First-principles data

Sb2Ga2SSe5 [Cm], -1.5% uniaxial strain along [001] by rev-vdW-DF2 => atomic volume 24 A^3/atom
SrHgF4 [Cmcm, #63] by HSE06 => atomic volume 19 A^3/atom
Al5NAs2Sb2 [R3m, #160] by PET-OMat-S (machine-learned potential) => atomic volume 23 A^3/atom
Ba3Pb2Nb4O15 [P3m1, #156] by r2SCAN => atomic volume 14 A^3/atom